First-principles data

When MoSTe in Cm is calculated with PBE0@PBE, the computed energy band gap is 1.73 eV. We ran DFT (PBEsol) on Ti<sub>3</sub>WO<sub>8</sub> in P2/m (applied [010]–[001] shear of +1.5%) and found that its average nearest-neighbor distance ⟨d<sub>NN</sub>⟩ is 1.940 Å, its shortest bond length from O to its first coordination sphere is 1.908 Å and its longest center-to-vertex distance in the O coordination polyhedron is 2.022 Å. When AuInSb<sub>2</sub> in R3m is calculated with PET-OMat-S (machine-learned potential), the mean atomic volume is 33.0 Å³ per atom. We ran DFT (PBE) on rocksalt LaSe in Fm-3m and found that its density of electronic states g(E) within roughly 0.2 eV on either side of the Fermi level is 0.633 states/eV per atom and its mean Fermi velocity ⟨v<sub>F</sub>⟩ is 6.512 10⁵ m/s. We ran DFT (PBEsol) on Bi<sub>4</sub>Mg<sub>4</sub>YbEu in C2/m and found that its mean atomic volume is 29.4 Å³ per atom. We ran DFT (PBE) on InYN<sub>2</sub> in P4/nmm (using the ScInN<sub>2</sub> cell parameters) and found that its computed lowest direct band-gap energy E<sub>dir</sub> is 0.537 eV. We ran HSE06@PBE on SnRbCsBr<sub>2</sub>Cl<sub>4</sub> in I-4m2 (applied [100]–[001] shear of +4.5%) and found that its computed energy band gap is 3.17 eV. Experimentally, InSe (hexagonal) has a Debye temperature of 190 K. When rock-salt InSe in Fm-3m is calculated with r2SCAN+D3(BJ)-ATM, the longitudinal acoustic velocity (polycrystalline average) is 3.536 km/s, the transverse elastic wave velocity in the polycrystal is 1.545 km/s and the Θ<sub>D</sub> (elastic) is 178.1 K. When CdMgSSe in Pmm2 is calculated with revPBE, the mean atomic volume is 27.5 Å³ per atom. We ran r2SCAN meta-GGA on CuAl3 in P4/mmm and found that its density of electronic states g(E) within roughly 0.2 eV on either side of the Fermi level is 0.282 states/eV per atom and its mean Fermi velocity ⟨v<sub>F</sub>⟩ is 11.48 10⁵ m/s. When Sn<sub>2</sub>CO<sub>6</sub> in C222 is calculated with revPBE (remark: doubtful), the hole conductivity effective mass (directional harmonic mean) is 5.284 m_e. We ran r2SCAN meta-GGA on cubic perovskite VCaO<sub>3</sub> (remark: doubtful) and found that its highest spin magnetic moment among all atomic sites is 0.986 Bohr magnetons.